Computed values

Q: What does PBEsol give for GeSc2Se2Te2 (space group I-4m2)?
A: The V/N is 25.6 Å3/atom.

Task: estimate the PBE+D3 result for SnSi3C4 (space group P-43m) (-2.4% strain applied along the [111] axis).
Answer: V/N 11.5 Å3/atom